Computed values

α-quartz-type beryllium fluoride, (0001) surface, 5.3 Å thick | LDA | electron affinity χ: 2.13 eV
rhombohedral BiSbTe3 (R3m, No. 160), nanosheet, 2-layer-thick film | HSE06@PBE (remark: doubtful) | electron affinity χ: 4.12 eV
monoclinic W2S3Se (Cm, No. 8), nanosheet, 3-layer-thick film | PBE (remark: doubtful) | electron affinity χ: 4.86 eV
orthorhombic lanthanum gallate (Pnma, No. 62), (100) surface, 5.5 Å thick | PBE | electron affinity χ: 2.54 eV
orthorhombic In2Ga3N2As3 (Imm2, No. 44), (100) surface, 7.8 Å thick | PBE | electron affinity χ: 4.57 eV
AlSb (F-43m), (110) surface, 8.8 Å film | SCAN | electron affinity χ: 4.09 eV; vs experiment: electron affinity = 3.65 eV (single crystal, (110) face, photoelectric threshold minus gap)
orthorhombic strontium chloride (Pnnm, No. 58), (010) surface, 10.0 Å thick | r2SCAN+D3(BJ) | electron affinity χ: 2.05 eV
rhombohedral InAlPSb (R3m, No. 160), (11-20) surface, 4.3 Å thick | HSE06@PBE | electron affinity χ: 3.39 eV
Cs2ClBr (R-3m), (10-10) surface, 5.9 Å film | HSE06@PBE | electron affinity χ: 1.24 eV
Al5PAs4 (R3m), (11-20) surface, 6.0 Å film | PBEsol | electron affinity χ: 5.01 eV
β-germanium nitride (P63/m, No. 176), (0001) surface, 7.8 Å thick | PBE+D3 | electron affinity χ: 5.17 eV
zinc-blende copper(I) iodide, (110) surface, 19.0 Å thick | r2SCAN | electron affinity χ: 2.93 eV; vs experiment: CuI (F-43m): electron affinity = 2.1 eV
rhombohedral BeZnSTe (R3m, No. 160), (11-20) surface, 3.9 Å thick | PBE | electron affinity χ: 2.85 eV
trigonal In2PSb (P3m1, No. 156), (11-20) surface, 17.8 Å thick | PBEsol | electron affinity χ: 4.37 eV
Hf3ZrS8, nanosheet | PBE | electron affinity χ: 5.19 eV
rhombohedral In4GaP3Sb2 (R3m, No. 160), (11-20) surface, 8.5 Å thick | PBEsol | electron affinity χ: 3.98 eV